- ordered Zr0.5Hf0.5Zn2 in F-43m, no. 216, on the lattice of ZrTiZn4: DFT-PBEsol lowest optical phonon at the zone centre (negative if imaginary) 110.8 cm⁻¹
- TaWRu4Rh2 in C2/m, no. 12: DFT-PBEsol volume 14 Å³/atom
- double perovskite Sr2AlTaO6 in Fm-3m: ωB97X computed band gap 10.4 eV
- Mo5W in Cmmm: DFT (LDA) density of states within about 0.4 eV of the Fermi level 0.631 states/eV per atom
- Lu2ZrRh in P4/mmm, no. 123: hybrid DFT (HSE06) lowest optical phonon at the zone centre (negative if imaginary) 69.06 cm⁻¹
- Ti2VSi2 in P4/mbm, no. 127: DFT (r2SCAN) volume 14 Å³/atom
- Li2O in P4_2/mnm, no. 136, -3.6% biaxial strain in the (110) plane: hybrid DFT (HSE06) computed band gap 5.0 eV [measured: unstrained Li2O (Fm-3m): band gap = 8.0 eV (single crystal)]
- NiPt2Zn in P4/mmm, no. 123, on the lattice of NiCu2Zn: DFT (LDA) (remark: doubtful) mean Fermi velocity 3.756 10⁵ m/s
- PbMg2ZnSeTe3 in Amm2, no. 38, on the lattice of HgMg2ZnSeTe3: DFT (r2SCAN) (remark: without LO-TO splitting) highest zone-center phonon 296 cm-1
- Ga3N2As in P3m1, no. 156, -2% biaxial strain in the (10-10) plane: r2SCAN+rVV10+SOC density of states within about 0.4 eV of the Fermi level 0.073 states/eV per atom, energy relative to the unstrained cell 9.657 meV/atom, mean in-plane stress, positive in tension -5.494 GPa
- Ca2ZnO3 in Immm, no. 71: BEEF-vdW hole mass (harmonic mean over directions) 2.118 m_e, shear modulus (Hill average) 46.00 GPa, Young's modulus (Hill average) 119.3 GPa, Poisson's ratio (Hill average) 0.296, longitudinal speed of sound in a polycrystal 6.341 km/s
- ScZr2Mg in I-4m2, no. 119: DFT (r2SCAN) resistivity at 300 K 92 μΩ cm